* Ba2CdO2S (space group R3m): DD-r²SCANH with spin-orbit coupling DD-r²SCANH direct–fundamental gap difference E_g,dir − E_g 0.07 eV